Compound	Symmetry	System	Theory	Remark	Result
β-trisilicon tetranitride	-	magnesium-for-silicon substitution next to a silicon antisite on the nitrogen site, charge state -1, at the N site with 3 Si neighbors at 1.73 Å	r2SCAN	such values missed their lab check; the frozen core may make Si's shifts 10 to 20% too large	initial-state ΔBE(Si 2p) vs. defect-free crystal (single atom at r = 1.3 Å from defect center) -3.76 eV; initial-state ΔBE(Si 2p) vs. defect-free crystal (single atom at r = 2.7 Å from defect center) -0.65 eV; Si 2p XPS BE shift vs. pristine bulk in the initial-state approximation (single atom 3.1 Å from the defect centre, 4th highest in value of 4 environments at this distance) -1.31 eV; initial-state ΔBE(Si 2p) w.r.t. perfect crystal (one atom at r = 3.1 Å from defect center, 3rd highest value of 4 site types at this r) -1.25 eV; silicon 2p initial-state chemical shift in binding energy, referenced to the perfect lattice, for the atom with the 2nd highest value among 4 distinct kinds lying 3.1 Å from the centre of the defect -1.01 eV; initial-state Si 2p ΔBE referenced to the defect-free host (1 atom, distance to defect center 3.1 Å, algebraic maximum over 4 nonequivalent sites at that distance) -0.91 eV
reaction of the F⁻ anion with MoO2(OH)–OMoO2OH (model compound for MoO3) that cleaves the Mo–O linkage in water	-	2 added explicit waters, c(etchant) = 1 mol/L, via initial addition of the new group to the metal	ωB97M-V/SMD//B3LYP-D4	this method missed its lab check; the metal has fewer neighbors than in many solids, so may react far more easily than its film; the metal may hold too few waters; ωB97M-V's barriers on metals are below measured ones; forms with a further bridge, which can be much lower, were left out	ΔG‡ at 25 °C (maximum rise in G from the reactants or any prior minimum) 46.0 kJ/mol; log10 of the Eyring rate constant per bond (s⁻¹) at 25 °C and 1 M etchant 4.7
a Si dangling bond (backed by two Si and one O) near the interface of HfO2 on Si(001)	-	0.4 Å into the Si from interface 1, the upper (001) face of Si against HfO2, total charge 0, reaction: Si-H + H′2 → Si-H′ + HH′	HISS + transition-state theory with a kT/h prefactor	one path at one site in one model; the same calculation in HSE06 missed its lab check	order of magnitude, log10(k/s⁻¹), of the forward rate with zero-point vibrational energy correction at 125 °C -15.0; order of magnitude, log10(k/s⁻¹), of the forward rate with zero-point vibrational energy correction at 400 °C -3.4
Si at the Ir(111)/TaN(0001) coincidence interface with N-terminated WC-type TaN	-	solute coverage 1 atom per 1.02 nm², 16:13 coincidence cell, 13.9° rotation, TaN strained 2.7% and 2.7%	PBEsol	the same calculation in r2SCAN missed its lab check; an idealized interface, with no sites tried inside the TaN; the fracture surfaces are metastable	Rice-Wang change in work of separation per solute atom, solute on the Ir fracture surface (negative if embrittling) -0.03 eV
wurtzite-structure AlN containing 4.17 at.% magnesium and 4.17 at.% germanium relative to total cations	-	zero stress, single Al44Mg2Ge2N48 SQS, lowest-energy unconstrained switching path found, 48 f.u. reversed	r²SCAN+rVV10	-	cell volume per cation at the saddle point 21.37 Å3; (c/a)_TS 1.619; calculated energy band gap (at the transition state) 3.99 eV
fifth transition state in the aqueous cleavage of the Si-N bond of SiF3-NHSiH3 (a cluster model of silicon nitride) by HF2⁻ with NH4⁺	-	3 further explicit waters, etchant at 1 mol/L, its parts already together, associative path; at this point: Si-N breaks	ωB97M-V/SMD//B3LYP-D4	-	Wiberg bond index (WBI) for the Si-N bond to the departing group 0.04; IAO atomic charge at the Si centre 2.04 e; net atomic charge of the leaving N from IAO population analysis -1.01 e
HfO2	-	recoiling Hf atom, monoclinic baddeleyite structure, axes a < b < c, β = 99°, bonded to 7 O, 192-atom cell at 0 K, kicked along [-1 -0.09 0.02], 47° from pointing at a bonded neighbour, on a line that passes 0.8 Å from the O atom 3.5 Å ahead	r²SCAN molecular dynamics	-	peak displacement of the struck atom (11.9 eV recoil) 1.58 Å; peak displacement of the struck atom (14.3 eV recoil) 1.98 Å; peak displacement of the struck atom (17.2 eV recoil) 2.39 Å; peak displacement of the struck atom (20.6 eV recoil) 2.66 Å; peak displacement of the struck atom (24.8 eV recoil) 2.91 Å; peak displacement of the struck atom (29.7 eV recoil) 3.16 Å
homogeneous gas reaction MoO2Br2 + GeH3 → MoO2Br + GeH3Br (abstraction route)	-	-	ωB97M-V//ωB97X-D3(BJ)	this method missed its lab check on transition metals' reaction enthalpies	ΔH_rxn at 298 K -12.4 kJ/mol; reaction Gibbs free energy (T = 100 °C, p = 1 bar) -19.7 kJ/mol; reaction Gibbs free energy (T = 200 °C, p = 1 bar) -21.7 kJ/mol; reaction Gibbs free energy (T = 300 °C, p = 1 bar) -23.6 kJ/mol; reaction Gibbs free energy (T = 400 °C, p = 1 bar) -25.5 kJ/mol
polar orthorhombic (Pca21) Hf0.5Zr0.5O2 with La on 6.25% of the cation sites and H on 3.12% of the anion sites	-	stress-free, Hf15Zr15La2O62H2 SQS supercell, one configuration	r²SCAN+rVV10	not checked against measurements	mean high-frequency relative permittivity 4.90
one N atom replacing one O atom in amorphous Ga-Zn oxide (Ga:Zn atomic ratio 1:2)	-	oxygen site, original nearest neighbors: Ga 1.77 Å, Zn 1.90 Å, Zn 1.96 Å	HSE06	a learned potential made the glass; not checked against measurements, and a related check on crystals missed; one site in one model	reaction energy Er for occupying the vacant O site from ½N2 (charge state going from 0 to -1, electron chemical potential at the CBM, negative if downhill) 0.54 eV; reaction energy Er for occupying the vacant O site from ½N2 (charge state going from +2 to -1, electron chemical potential at the CBM, negative if downhill) -1.04 eV
V_O near the interfaces of a ZrO2/SiO2 bilayer on Si(001)	-	2.7 Å into a-SiO2 from interface 3, where SiO2 meets ZrO2 (second interface), neighbours: 1 Si, 1 Zr	HSE06	one site in one model	net spin moment, q = 0 0.00 Bohr magnetons; closest Si···Zr approach across the vacancy at charge state 0 3.12 Å
In-Ga-O in the amorphous phase (In:Ga at. ratio 3:1)	-	O atom (bonded to 3 In at 2.04 to 2.19 Å), sample 7, generated by quenching, no defect introduced	LAK on r²SCAN geometries	such values missed their lab check; a learned potential made the glass	¹⁷O quadrupole coupling constant (C_Q) 4.39 MHz
OH-terminated α-cristobalite SiO2(101) bearing 4.9 single Si–OH groups per square nanometer	-	Ga atom (bonded to O and 2 C, and to O of the surface) of intact adsorbed GaMe2(OiPr), adsorbate coverage of 0.61 per nm²	r²SCAN on r²SCAN+rVV10 geometries	-	ground-state QTAIM charge of Ga 1.46 e; final-state Bader charge of Ga, including the core-hole charge 1.77 e; screening electrons gained by the adsorbate with the core hole (Bader count, which overstates charge transfer) 0.12
SiH2I2* dissociation into SiHI2* and H* on the Si-terminated (112) surface of tetragonal WSi2 with 8.0 preadsorbed Cl atoms per nm²	-	supercell area of 1.24 nm²	rev-vdW-DF2	this method missed its lab check on clean surfaces' barriers; the surface itself rearranges; the layer rearranges into a lower form than its reference; the layer has a lower arrangement that the search missed; counts from the reactant's rearranged layer; the top may be too high, as its layer is in a higher form than the reactant's; may include a further rebuilding of the surface; no saddle was found on the path	energy of the highest point on the proposed path relative to the adsorbed reactant 1.34 eV; height of the proposed path's energy maximum above the individually adsorbed products 0.65 eV
zinc blende indium monophosphide	F-43m	indium antisite on the phosphorus site, charge +3, spin 1/2, about Cs symmetry, nucleus: P with 4 In at 2.49 to 2.57 Å, 4.51 Å from the atom with the most spin, mean of 2 alike	HSE06	this charge is never the stable one; the isotropic part lacks core polarization	³¹P HFC Axx (principal value of smallest magnitude) 15.2 MHz; ³¹P principal hyperfine coupling constant (intermediate in magnitude) 16.8 MHz; largest-magnitude principal value of the ³¹P hyperfine tensor 65.7 MHz
V-substituted anatase TiO2 with 4 of the Ti atoms replaced and 1 removed in every 12 formula units	-	most stable of the configurations tested, unstressed, P1 space group, axes in the ideal anatase setting with a ≤ b	LDA	the same calculation in r2SCAN+rVV10 missed its lab check; the cell is polar, so this may be a frozen ferroelectric's response	soft-mode frequency (E ∥ a) 78 cm-1; soft-mode frequency along the b axis 248 cm-1; soft-mode wavenumber along c 356 cm-1; relative weight of the soft mode in the phonon part of the permittivity (E ∥ a) 0.27; proportion of the ionic dielectric response along b arising from the soft phonon 0.12; relative contribution of the soft mode to the lattice dielectric constant along c 0.19
the gas-phase ligand exchange MoH2Cl2 + BH3 → MoH3Cl + BH2Cl	-	-	transition-state theory with Eckart tunneling on PBE0-D3(BJ)//ωB97X-D3(BJ)	not checked against measurements; in ωB97M-V at 300 °C it's limited by the products' separation, so only an upper bound; overstated, as the saddle lies below the reactants; the pair may be trapped as a complex	log10 rate constant (cm3 molecule-1 s-1, 100 °C, high-P limit) -16.0; log10 rate constant (cm3 molecule-1 s-1, 200 °C, high-P limit) -14.5; log10 rate constant (cm3 molecule-1 s-1, 300 °C, high-P limit) -13.5; log10 rate constant (cm3 molecule-1 s-1, 400 °C, high-P limit) -12.8
gas-phase ion-pair formation e⁻ + YCp2(SiH3) → YCp(SiH3)⁺ + Cp⁻ + e⁻	-	-	r²SCAN-D4//ωB97X-D3(BJ)	not checked against measurements	0 K thermochemical threshold energy 8.36 eV
α-gallium mononitride	-	scandium-for-gallium substitution next to a nitrogen self-interstitial, charge +1, spin 1, about Cs symmetry, nucleus: Ga with 4 N at 1.92 to 1.96 Å, 4.51 Å from the atom with the most spin, mean of 2 alike	PBEsol on HSE06 geometries	-	nuclear quadrupole coupling constant (NQCC) of gallium-69 -6.61 MHz; Voronoi spin population of the atom 0.005 electrons
bond scission in Ta(CH3)3(NH)Cl2* to give Ta(CH3)3Cl2* and NH* on the N-terminated ε-TaN(10-11) slab	-	-	harmonic transition-state theory on optB88-vdW//rev-vdW-DF2	the same calculation in rev-vdW-DF2 missed its lab check on barriers; no saddle, and the path may rise further	log10 kf(200 °C) in s⁻¹ -6.6; log10 kf(300 °C) in s⁻¹ -3.1; log10 kf(400 °C) in s⁻¹ -0.7; log10(k_rev/s⁻¹) at 300 °C, per site at unit coverages -14.1
lone P ad-atom on Nb(110)	-	-	transition-state theory on RPBE with r²SCAN+rVV10's prefactor	the same calculation in r2SCAN+rVV10 missed its lab check on barriers	per-path rate constant for hopping in the lowest-barrier direction at 25 °C 570 s⁻¹; per-path rate constant for hopping in the lowest-barrier direction at 100 °C 55000 s⁻¹; per-path rate constant for hopping in the lowest-barrier direction at 250 °C 9.8e+06 s⁻¹; per-path rate constant for hopping in the lowest-barrier direction at 400 °C 1.8e+08 s⁻¹
glassy Al2SiO5	-	reaction Si-O + H2 → Si-H + H-O of one molecule with one Si-O bond, transition state for attack on a representative 1.61 Å Si–O bond, attacked Si coordinated by 4 O, leaving O by 2 Si at 144° to that bond	r²SCAN+rVV10	a learned potential made the glass; other bonds change too	atoms-in-molecules (AIM) charge on the Si undergoing attack 3.19 e; net atomic charge of the leaving O from Bader analysis -1.54 e; partial charge (Bader) on the attacking H of the molecule -0.57 e; Bader charge of the transferred hydrogen 0.51 e
bare Cu(100) surface	-	C atom (bonded to H, 2 C and Ru; one of 4 alike) of intact adsorbed Ru(EtCp)2, adsorbate coverage of 0.99 per nm²	PBEsol ΔSCF on r²SCAN+rVV10 geometries	its lab check passed, but had no case like this; partly dissociated, with a bond stretched by over 18%; a charge-transfer final state, so the main line may lie higher	C 1s binding energy (referenced to the Fermi level, calibrated to one measured line) 284.90 eV
reaction NiCp2(g) + H2(g) → Ni(s) + 2 CpH(g)	-	-	CCSD(T) with measured sublimation enthalpies	-	heat of reaction at 298 K (ΔH) -0.12 eV
non-crystalline InGaZnO4	-	O atom (bonded to 2 In and 1 Ga; 3.47 Å from the defect) at an O vacancy (charge +2; the missing O was bonded to 3 In; nearest metals In at 2.1 Å, In at 2.2 Å, In at 2.4 Å, Ga at 3.2 Å and In at 3.3 Å)	LAK on r²SCAN geometries	such values missed their lab check; a learned potential made the glass	¹⁷O quadrupole coupling constant (C_Q) 4.00 MHz
attack by HF(aq) on the SiON model cluster Si(OH)3-OSi(NH2)3 with rupture of the Si–O bond	-	3 additional explicit water molecules, 1 M etchant, associative mechanism	ωB97M-V/SMD//B3LYP-D4	this method missed its lab check	ΔE_elec of the reactant complex vs. separated reactants -80.6 kJ/mol; electronic energy ΔE of the first TS (formation of the silicon-fluorine bond) with the isolated reactants as zero -47.7 kJ/mol; relative electronic energy of the adduct intermediate (separated reactants set to zero) -81.9 kJ/mol; relative electronic energy of TS2 (Si-O scission, separated reactants as zero) -44.5 kJ/mol; relative electronic energy of the product complex (separated reactants set to zero) -59.8 kJ/mol
monoclinic zirconium(IV) oxide	-	titanium-for-zirconium substitution, charge -1, spin 1/2, about C1 symmetry, nucleus: O with 2 Zr at 2.04 to 2.06 Å and 1 Ti at 2.06 Å, 2.06 Å from the atom with the most spin	r²SCAN on HSE06 geometries	-	CQ(¹⁷O) -0.58 MHz; Voronoi spin population of the atom -0.004 electrons
bixbyite yttrium sesquioxide	-	aluminum-for-yttrium substitution next to a calcium-for-yttrium substitution, charge -1, on the Y site with 6 O at 2.25 to 2.33 Å, atom: O with 1 Al at 1.85 Å, 2 Y at 2.38 to 2.40 Å and 1 Ca at 2.57 Å, 1.8 Å from the defect	r2SCAN	-	O Bader charge q (ground state) -1.58 e; Δq_Bader(O) relative to the pristine bulk -0.11 e
RhAl (rhodium aluminide)	Pm-3m	bromine at an interstitial site, lowest-energy site, Br coordinated by 2 Al and 4 Rh, Br from HBr with H2 as by-product	PBEsol on rescaled r²SCAN geometries	not checked against measurements; the small cell strains the interstitial, raising its energy	solution energy without ZPE correction 9.27 eV; energy of dissolution (r2SCAN ZPVE included) 9.29 eV
amorphous Si2N2O surface bearing 1.7 NH2 groups, 3.4 OH groups and 3.4 NH groups per square nanometer	-	etch step (*NH)(*O)Si(OH)2 + H2O(g) → (*NH)Si(OH)3 + *OH (H2O breaking the Si-O back bond, with a neighbouring group of the surface as the proton's relay; once the site has reacted with 1 H2O), at the Si atom initially coordinated to three O at 1.62, 1.63 and 1.66 Å and one N at 1.71 Å, breaking the 1.66 Å bond, 1.18 nm² supercell	r²SCAN+rVV10	its edge-sharing tetrahedra may be unusually reactive; one patch of a glass that a learned potential made; one site of one small amorphous model; the surface is metastable, as it has a lower form	ΔZPE_rxn (separated reactants → product) 0.05 eV
ZrSiO4 (zirconium(IV) silicate)	I4_1/amd	interstitial gold (Au(i)) diffusion, path: the lowest for long-range travel along one line, charge -1	HSE06	a rival form or path lies close; not checked against measurements	minimum eigenvalue of ΔPij = Pij(saddle) − ⟨Pij(ground state)⟩, averaged over orientations, P being the elastic dipole tensor (positive for expansion) -2.5 eV; middle eigenvalue of ΔP = P_saddle − ⟨P_ground state⟩, with ⟨ ⟩ the average over orientations (positive for lattice expansion) -1.3 eV; largest eigenvalue of ΔPij = Pij(saddle) − ⟨Pij(ground state)⟩ averaged over orientations (positive for lattice expansion) 11.6 eV
RuAl	Pm-3m	adsorbed atomic O on the (110) surface, unreconstructed, with the step along [1-11], on the vicinal (5 4 -1) surface with terraces 10.9 Å wide, one O per 10.3 Å of step, with O at the step, bonded to 1 Al of the step's foot, 1 Ru of the terrace, 1 Ru of the step's foot and 1 Ru of the step's edge	PBEsol	not checked against measurements; on a coarse k-mesh; may be a saddle	site energy referenced to the most favourable position at the step 0.36 eV